Computed values

| crystal | system | method | remark | net spin within the atom's Voronoi cell [electrons] |
|---|---|---|---|---|
| diamond cubic silicon | germanium interstitial, charge +1, spin 1/2, about C3v symmetry, nucleus: Si with 4 Si at 2.34 to 2.49 Å and 1 Ge at 2.46 Å, 2.46 Å from the atom with the most spin, mean of 3 alike | DD-PBE0 on HSE06 geometries | this charge is never the stable one; probably depends on the cell's size | 0.035 |